bilayer of α-In2Se3-type In2S3 (fourfold side up) on α-In2Se3-type In2S3 (fourfold side down) in AbBcA AcBbA stacking, biaxial strain ε = +2%, site order: bottom to top, uppercase = anion | rev-vdW-DF2 (remark: not checked against measurements) | energy relative to AbBcA BaCcB stacking: 110.86 meV per unit cell | interlayer spacing between the facing atomic planes: 3.706 Å